Simulation summary

At the r²SCAN+rVV10 level, BaIn2Te4 [Cccm] shows a largest principal effective mass of holes of 1.99 m₀, an energy separation between the highest and second-highest valence bands at the VBM k-point of 0.10 eV, a smallest energy separation to the next band among states near the valence band maximum of 0.02 eV and a splitting between the spin-up and spin-down valence band maxima of 0.00 eV.